We ran r²SCAN+rVV10 on C26H27NO4 in P1 and found that its mean Bader basin volume (C) is 9.8 Å³, its mean Bader basin volume (H) is 6.6 Å³, its mean Bader basin volume (O) is 15.3 Å³ and its mean Bader basin volume (N) is 10.3 Å³.
We ran DFT (r2SCAN) on SnGaHf6 in Pm-3 and found that its nearest neighbours (Hf–Hf) is 2.72 Å, its nearest neighbours (Hf–Ga) is 3.07 Å and its nearest neighbours (Hf–Sn) is 3.08 Å.
We ran DFT (r2SCAN) on Mo2Pd4Pt3 in P-1 and found that its mean Bader basin volume (Mo) is 13.0 Å³, its mean Bader basin volume (Pd) is 14.6 Å³ and its mean Bader basin volume (Pt) is 16.9 Å³.
We ran DFT (r2SCAN) on MnEuOSe in Cmc21 and found that its energy above hull is 16 meV/atom, its cohesive energy is 4.80 eV/atom and its density is 5.99 g/cm³.
We ran DFT (r2SCAN) on NaEuS2O8 in P21/m and found that its electrons per atom (filled shells, Eu 5d) is 1.1, its band centre from the valence band top (filled shells, Eu 5d) is -4.08 eV, its electrons per atom (filled shells, Eu 4f) is 6.2, its band centre from the valence band top (filled shells, Eu 4f) is -0.96 eV, its electrons per atom (filled shells, S 3p) is 1.2 and its band centre from the valence band top (filled shells, S 3p) is -6.17 eV.
We ran hybrid DFT (HSE06) on OsAg3Na2O6 in C2/m and found that its computed least direct gap is 1.31 eV.
When KScSe2 in R-3m is calculated with r²SCAN+rVV10, the energy above hull is 0.0 meV/atom, the cohesive energy is 4.53 eV/atom and the density is 3.91 g/cm³.
We ran r²SCAN+rVV10 shifted to the HSE06 gap on Mg4CsSbAs2 in P4/mmm and found that its refractive index at long wavelengths is 2.73, its electronic permittivity is 7.43, its refractive index at 589 nm is 3.05, its birefringence at long wavelengths is 0.001, its birefringence at 589 nm is 0.043 and its onset of direct absorption at 1 per μm is 1.72 eV.
We ran r²SCAN+U on Ni5TiP6O24 in R3 and found that its plasma frequency is 0.65 eV, its rms Fermi velocity is 1.04 ×10⁵ m/s, its resistivity times mean free path is 130 ×10⁻¹⁶ Ω m², its lowest plasma frequency is 0.65 eV, its highest plasma frequency is 0.66 eV and its resistivity times mean free path along best axis is 124 ×10⁻¹⁶ Ω m².
We ran r²SCAN+rVV10 on Ba2MgUSe5 in Cmc21 and found that its net magnetic moment is 0.00 μB per atom.
When GaCuNi2 in P4/mmm is calculated with DFT (r2SCAN), the field gradient Vzz (Ni) is -4.34 ×10²¹ V/m², the field gradient's asymmetry (Ni) is 0.16, the quadrupole coupling size (Ni) is 17.0 MHz, the highest NQR line (Ni) is 8.54 MHz, the field gradient Vzz (Cu) is -3.41 ×10²¹ V/m² and the field gradient's asymmetry (Cu) is 0.00.
When Al9Ga2Ca3 in Immm is calculated with DFT (r2SCAN), the mean Bader basin volume (Ca) is 14.1 Å³, the mean Bader basin volume (Ga) is 24.6 Å³ and the mean Bader basin volume (Al) is 21.2 Å³.
When RbScCr2O8 in P-3m1 is calculated with DFT (r2SCAN), the field gradient Vzz (Rb) is -3.22 ×10²¹ V/m², the field gradient's asymmetry (Rb) is 0.00, the quadrupole coupling size (Rb) is 10.4 MHz, the highest NQR line (Rb) is 5.19 MHz, the field gradient Vzz (Sc) is -1.09 ×10²¹ V/m² and the field gradient's asymmetry (Sc) is 0.00.
We ran DFT (r2SCAN) on AuV6Sb in Pm-3 and found that its electrons per atom (filled shells, Sb 5p) is 3.8 and its band centre from the Fermi level (filled shells, Sb 5p) is -4.57 eV.
We ran DFT (r2SCAN) on Ga2Ni5Ge in I4/mmm and found that its reflectance (450 nm) is 47 %, its reflectance (550 nm) is 58 %, its reflectance (633 nm) is 64 % and its reflectance (650 nm) is 65 %.
When Sn3GaBa2 in Pmm2 is calculated with DFT (r2SCAN), the interband ε2 (3 eV) is 11 and the interband ε2 (5 eV) is 6.1.
When Co2MgSrF8 in P2/m is calculated with hybrid DFT (HSE06), the sizes of the largest moments within atomic spheres (Co) is 2.65 μB.
We ran DFT (r2SCAN) on PtRb2ClF3 in Amm2 and found that its field gradient Vzz (Rb) is 3.03 ×10²¹ V/m², its field gradient's asymmetry (Rb) is 0.29, its quadrupole coupling size (Rb) is 9.78 MHz, its highest NQR line (Rb) is 4.96 MHz, its field gradient Vzz (Cl) is 21.2 ×10²¹ V/m² and its field gradient's asymmetry (Cl) is 0.02.
When SnPd6Fe in P4/mmm is calculated with DFT (r2SCAN), the electrons per atom (filled shells, Sn 5p) is 2.4 and the band centre from the Fermi level (filled shells, Sn 5p) is -4.23 eV.
When Zn3Mn4Nb2C3 in C2/c is calculated with DFT (r2SCAN), the mean Bader charge (Nb) is 1.39 e, the mean Bader charge (Mn) is 0.74 e, the mean Bader charge (Zn) is -0.37 e and the mean Bader charge (C) is -1.54 e.
We ran r²SCAN+rVV10 on Na2KCs3As2 in P3m1 and found that its mean electron effective mass is 0.19 electron masses.
We ran r²SCAN+U shifted to the HSE06 gap on Ni3Ag2Cl8 in C2/m and found that its refractive index at 589 nm (along b) is 1.95, its refractive index at 589 nm (perpendicular to the ab plane) is 1.97 and its refractive index at 589 nm (along a) is 1.97.
When SnAg8Ca3 in R3m is calculated with DFT (r2SCAN), the absorption of a small sphere in water (400 to 700 nm) is 25 μm²/μm³ and the absorption of a small sphere in water (700 to 1350 nm) is 3.8 μm²/μm³.
When KNaPtF6 in P312 is calculated with DFT (r2SCAN), the r2SCAN gap without the coupling is 3.37 eV.